r2SCAN+U+rVV10 predicts that Mn2PdO6 [C2/m] (evaluated at temperature T = 300 K) has a κ_L ∥ a (within one 100 nm grain) of 26 W/(m K), a κ_L ∥ b (within one 100 nm grain) of 80 W/(m K) and a κ_L along c in a single 100 nm grain of 21 W/(m K). r2SCAN+U gives 9R-cesium nickel fluoride (evaluated at temperature T = 300 K) a κ_L ∥ a (within one 100 nm grain) of 1.5 W/(m K), a κ_L ∥ b (within one 100 nm grain) of 1.5 W/(m K) and a κ_L along c in a single 100 nm grain of 2.0 W/(m K). r2SCAN+rVV10 predicts that RbGd2CuSe4 [Cmcm] (evaluated at temperature T = 300 K) has a κ_L ∥ a (within one 100 nm grain) of 2.5 W/(m K), a κ_L ∥ b (within one 100 nm grain) of 1.1 W/(m K) and a κ_L along c in a single 100 nm grain of 1.2 W/(m K). r²SCAN gives YOF [Pnma] (at 300 K) a κ_L ∥ a (within one 100 nm grain) of 3.5 W/(m K), a κ_L ∥ b (within one 100 nm grain) of 7.3 W/(m K) and a κ_L along c in a single 100 nm grain of 7.3 W/(m K). r2SCAN+U gives YMnGaO5 [Pbam] (evaluated at temperature T = 600 K) a κ_L ∥ a (within one 100 nm grain) of 3.0 W/(m K), a κ_L ∥ b (within one 100 nm grain) of 4.1 W/(m K) and a κ_L along c in a single 100 nm grain of 5.2 W/(m K). r2SCAN+rVV10 gives CdSiSb2 [I-42d] (evaluated at temperature T = 600 K) a κ_L ∥ a (within one 100 nm grain) of 1.6 W/(m K), a κ_L ∥ b (within one 100 nm grain) of 1.6 W/(m K) and a κ_L along c in a single 100 nm grain of 1.2 W/(m K). r²SCAN gives strontium tellurite [P21/c] (evaluated at temperature T = 300 K) a κ_L ∥ a (within one 100 nm grain) of 1.3 W/(m K), a κ_L ∥ b (within one 100 nm grain) of 1.8 W/(m K) and a κ_L along c in a single 100 nm grain of 1.7 W/(m K). r²SCAN gives Tm6UO12 [R-3] (evaluated at temperature T = 600 K) a κ_L ∥ a (within one 100 nm grain) of 1.9 W/(m K), a κ_L ∥ b (within one 100 nm grain) of 1.9 W/(m K) and a κ_L along c in a single 100 nm grain of 2.5 W/(m K).